DFT results

A vanadium-on-titanium substitution in Zr3Ti3NiSb2 (space group P31m, No. 157) (1 in every 9 substituted) was studied in PBEsol, where its substitution energy equals 0.66 eV. Within r2SCAN, the (11-20) surface of Ti3WAl2C2 (space group P3m1) (4.5 Å film) is found to have a nearest-neighbor distance averaged over all atoms of 2.199 Å, a distance between the top and bottom atomic planes of the slab of 3.035 Å and a closest atom–atom distance of 1.990 Å. The (001) surface of CsAlSe2 (space group C2/c) (16.6 Å film) was studied in r2SCAN, where its calculated direct band gap equals 3.062 eV. A two-dimensional (2D) nanosheet of InSe2 (space group C2/m, No. 12) (1-layer slab) was studied in r2SCAN+D3(BJ), where its CBM depth below vacuum equals 4.98 eV. Zn4SSePo2 (space group I-42m) was studied in r2SCAN, where its calculated electronic band gap equals 0.56 eV. Within mBEEF, CsRbSr2Cl6 (space group Cmmm) is found to have a calculated electronic band gap of 6.00 eV. Within MACE-MPA-0 (machine-learned potential), the Va_In^0 defect (site 1 of 2) in In2GaAl4As7 (space group R3m, No. 160) (42-atom supercell, referenced to the pure elements) is found to have a ΔEf of 2.29 eV. Within HSE06, a (11-20)-oriented surface of La4Zn3Ga (space group R-3m, No. 166) (10.4 Å thick) is found to have a work function of 2.85 eV. Within MACE-MPA-0 (machine-learned potential), Bi2SbAs5Te6 (space group Pm, No. 6) is found to have a volume of 30.0 Å³/atom. A film with its surfaces parallel to the (110) planes of Fe2Ge (approx. thickness 11 Å, Ru instead of the outermost Fe) was studied in HISS, where its magnetization M equals 1.39 μB per atom. Within PBEsol, the Va_Ag^0 defect (site 3 of 4) in Ag9Al2Sn (space group P4/mmm, No. 123) (24-atom supercell, referenced to the pure elements) is found to have a ΔEf of 0.95 eV. MoPt4 (space group I4/mmm, No. 139) was studied in PBEsol, where its formation energy per atom equals -0.21 eV atom⁻¹.